Simulation summary

| Crystal | Symmetry | Method | Calculated density [g/cc] | E_compound − E_competing phases [meV atom⁻¹] | Cohesive energy Ec [eV per atom] |
|---|---|---|---|---|---|
| rhombohedral RhAgS2 | #160 | r²SCAN | 6.28 | 38 | 3.98 |